First-principles data

Q: What does DFT (PBEsol) give for iron substituting for nickel (site 3 of 3) in Pt6Ni5Si (space group C2/m) (1 in 15)?
A: The spin polarisation in the vicinity of the Fermi level is -32.02 % and the largest single-site spin moment (m_max) is 3.006 μ_B.

Q: What does DFT (PBEsol) give for a neutral missing manganese atom in BaMnPF (space group P4/nmm) (32-atom cell) (remark: doubtful: the average over energy may be far from the value at the Fermi level itself, and can even change the other way)?
A: The spin polarisation in the vicinity of the Fermi level is -40.61 %.